First-principles data

Formula  Space group  System  Method  E<sub>form</sub> [eV]
TiNbGe4  F222  neutral Nb vacancy, 36-atom cell, from the pure elements  r2SCAN  2.72
Co2PtPdSi4  Pm  neutral Pt-on-Co antisite (next to 2 Co, 2 Pd and 6 Si), 32-atom cell, from the pure elements  PBEsol  -0.12